First-principles data

According to r2SCAN, Sc4NiPt3 (space group Pmmm) has a bulk modulus of 141 GPa.